When the (100) face of Ag$_4$Ti (I4/m, #87) (16.1 Å thin film) is calculated with r²SCAN, the surface energy is 1.63 J/m2.

We ran r²SCAN on the (010) face of Br$_5$Fr$_4$Rb (Immm, #71) (14.5 Å thin film) and found that its surface energy is 0.09 J/m2.

We ran r²SCAN on the (11$\bar{2}$0) face of CoCu (R$\bar{3}$m, #166) (5.0 Å thin film) and found that its surface energy is 2.20 J/m2.

We ran HSE on the (010) face of C$_4$HfNbTi$_2$ (Cm, #8) (4.7 Å thin film) (remark: doubtful: it includes the strain energy of another functional's geometry) and found that its surface energy is 3.95 J/m2.